Q: What does transition-state theory on ωB97M-V//r²SCAN+rVV10 give for the reaction Ru(tmm)(CO)3 → Ru(tmm)(CO)2* + CO (Ru(tmm)(CO)3 = tricarbonyl(trimethylenemethane)ruthenium) at a full inhibitor layer of (dimethylamino)dimethyl(3,3,3-trifluoropropyl)silane (bound by SiMe2(C2H4CF3)(NMe2) + H* → SiC5H10F3* + C2H7N; 2.1 per nm²), less one molecule per cell, on a-SiO2 slab with 4.1 surface OH per nm² (in-plane cell area 1.45 nm², pressure of the gas 10 Pa) (remark: not checked against measurements; one patch of a glass that a learned potential made; the slab has a lower form; with estimated vibrations)?
A: The log10 of the rate constant of the reaction from the adsorbed state in s⁻¹ (250 °C) is -3.6.

Task: estimate the transition-state theory on optB88-vdW//r²SCAN+rVV10 result for the reaction MoO2Cl2 → MoOCl2* + O* at a full inhibitor layer of butylphosphonic acid (bound by BuPO3H2 → PC4H10O3* + ½ H2; 5.7 per nm²) on bare Ru(0001) (1.57 nm² cell, gas at 10 Pa) (remark: not checked against measurements; a higher saddle may lie on the way; an inhibitor lifts off the surface, over an unknown barrier; from a constrained structure, not a true saddle; includes a rearrangement of the surface; other bonds change too; the adsorbed precursor is ionized, so this holds only at about one per cell; the inhibitors move aside, over an unknown barrier; the product can fall back, so it assumes a further step that takes 1 s; the reference layer relaxed to a lower form; the top may be a constrained point on the way into the layer; with estimated vibrations).
Answer: log10 of the net rate per site in s⁻¹, ignoring competing reactions (250 °C) -11.2

Task: estimate the HSE06-D3(BJ)//r²SCAN+rVV10 result for H2O adsorbed on a full inhibitor layer of benzotriazole (bound by benzotriazole + OH* → C6H4N3* + H2O; 4.2 per nm²) on a-HfO2 slab with 6.7 surface OH per nm² (slab cell with a surface area of 1.19 nm²) (remark: r2SCAN+rVV10 missed its lab check on layers' densities and losses; one patch of a glass that a learned potential made).
Answer: molecular adsorption energy (negative if bound) -0.96 eV

Q: What does r²SCAN+rVV10 give for HfCl4 adsorbed on a full inhibitor layer of 1-octanethiol (bound by OctSH → C8H17S* + ½ H2; 6.1 per nm²) on clean W(110) surface (slab cell with a surface area of 1.48 nm²) (remark: not checked against measurements)?
A: The molecular adsorption energy (negative if bound) is -0.29 eV.